DFT results

[r2SCAN] O vacancy plus added H and F near the interface between amorphous Al2O3 and the amorphous In3GaZn2O8 beneath it, 0.4 Å into the amorphous Al2O3 from interface 1 (remark: one site in one model; shallow levels aren't counted): most stable charge state over the full EF range of the a-In3GaZn2O8 bandgap = 2 e
[r2SCAN] an O vacancy with added H near the interface of amorphous HfO2 on amorphous In3GaZn2O8, 5.1 Å into the amorphous HfO2 from interface 1 (remark: one site in one model; shallow levels aren't counted; the passivant doesn't stay bonded at the defect): most stable charge state over the full EF range of the a-In3GaZn2O8 bandgap = 3 e